Computed values

1. rhombohedral Pb4S3Se (R-3m): HSE06 hybrid DFT computed E_g (direct) 0.691 eV
2. tetragonal mercury ferrite (I4_1/amd): r2SCAN meta-GGA max. atomic spin moment m_s 4.100 Bohr magnetons
3. NaSbHf2O6 (I-42m): DFT (PBEsol) V/N 12.8 A^3/atom
4. orthorhombic WRe (Cmmm): r2SCAN meta-GGA (remark: without LO-TO splitting) highest phonon wavenumber at q = 0 (without LO–TO splitting) 198 cm⁻¹
5. Ga4Al4NP7 (Cm), +2.4% shear strain between [001] and [010]: PET-OMAD-S (machine-learned potential) E_strain 1.561 meV/atom, shearing stress 1.115 GPa
6. Sm2Cr7C3 (Cmmm): DFT (PBE) V/N 12.7 A^3/atom
7. hexagonal WMoS4 (P-6m2): DFT-LDA (remark: without LO-TO splitting) highest phonon wavenumber at q = 0 (without LO–TO splitting) 473 cm⁻¹
8. orthorhombic Hf2ZrC3 (Fmmm): DFT (PBE) DOS near E_F (about ±0.4 eV) 0.141 states/eV per atom
9. monoclinic Ta3VC4 (P2_1/m): DFT (PBEsol) smallest first-neighbour distance of carbon 2.092 Å, maximum first-shell C–neighbour separation r_max 2.246 Å
10. rhombohedral bismuth iron oxide (R3c), -1.5% biaxial strain in the (0001) plane: DFT (PBEsol) (remark: not the ground state) (0001) out-of-plane strain 1.558 %
11. tetragonal Pd5TlSe (P4/mmm): MACE-MPA-0 (machine-learned potential) frequency of the lowest Γ-point optical mode (negative values denote imaginary frequencies) 67.70 cm⁻¹
12. ScZnAlO4 (R3m), -1.2% biaxial strain in the (0001) plane: DFT (PBEsol) (remark: doubtful) reciprocal of the direction-averaged inverse hole effective mass 1.841 mₑ
13. orthorhombic Al5P2As3 (Imm2): r²SCAN+D3(BJ) (remark: doubtful: it includes the strain energy of another functional's geometry) E_f -0.65 eV/atom
14. rhombohedral titanium orthosilicate (R-3m): DFT (PBE) computed E_g (direct) 3.806 eV
15. orthorhombic Hf3Si3N8 (Imm2): DFT (PBE) E_f -1.00 eV/atom
16. CdCoBr4, atomically thin sheet, -1% biaxial strain in its plane: DFT (PBE) (remark: doubtful) E_strain 1.200 meV/atom
17. orthorhombic lanthanum lutetium oxide, -0.8% biaxial strain in the (010) plane: DFT (PBEsol) (remark: doubtful) reciprocal of the direction-averaged inverse hole effective mass 1.089 mₑ
18. half-Heusler GdPtBi: HSE06 hybrid DFT computed E_g 0.00 eV
19. rhombohedral LiAgH2 (R-3m): DFT (PBEsol) E_f -0.07 eV/atom
20. trigonal MgSnPbBr6 (P312), at 4 GPa: DFT-LDA V/N 27.8 A^3/atom
21. cubic Tl2LiSbI6 (Fm-3m), on the lattice of Cs2LiSbI6: r2SCAN meta-GGA effective mass of electrons 0.38 mₑ
22. tetragonal niobia (I4/mmm): vdW-DF-cx computed E_g (direct) 0.901 eV [expt.: Nb2O5 (orthorhombic, Pbam): band gap = 3.5 eV]
23. indium triiodide, atomically thin sheet: PBE0@PBE ionisation energy 7.32 eV
24. alpha-quartz GeO2 (P3221), -0.75% biaxial strain in the (11-20) plane: DFT (PBE) (remark: doubtful) reciprocal of the direction-averaged inverse hole effective mass 4.325 mₑ
25. GeSb2S2Te2 (I-4m2): DFT-LDA (remark: doubtful: it includes the strain energy of another functional's geometry) E_f -0.04 eV/atom
26. Ni2CuSn (P4/mmm), P4/mmm order with 33% unlike pairs: PET-OMat-S (machine-learned potential) energy relative to the ordered Fm-3m structure 100.7 meV/atom
27. orthorhombic Ta3Cr3Ga2 (Pmm2): DFT (PBE) computed E_g 0.00 eV
28. rock-salt caesium fluoride, +4.5% biaxial strain in the (001) plane, other dimensions held: rev-vdW-DF2 E_strain 18.36 meV/atom, ⟨σ_∥⟩ (tension positive) 2.046 GPa
29. orthorhombic titanium monosilicide (Cmmm), +2% uniaxial strain along [010], other dimensions held: DFT (PBE) computed E_g 0.00 eV [expt.: unstrained TiSi (Pnma): band gap = 0 eV (metallic, no gap)]
30. 3C-SiC (F-43m), +1.2% uniaxial strain along [110]: GW (G0W0 from PBE) computed E_g 2.09 eV [expt.: unstrained SiC (3C, F-43m): band gap = 2.36 eV (300 K)]
31. MgZnO2 (Cm), at 12 GPa: DFT (PBEsol) reciprocal of the direction-averaged inverse hole effective mass 0.915 mₑ
32. trigonal CaMg2Sb2 (P-3m1): PBE+D3 reciprocal of the direction-averaged inverse hole effective mass 0.191 mₑ